the reaction HfNBr3* → HfNBr2* + Br* on Hf/N-terminated HfN(100) | rev-vdW-DF2 | hafnium-bromine distance in the activated complex (bond being broken): 4.38 Å | absolute value of the transition-state imaginary frequency, frozen slab: 13 cm⁻¹ | net Bader charge on the adsorbate in the activated complex: -1.48 e | ΔZPE‡ (forward): -0.01 eV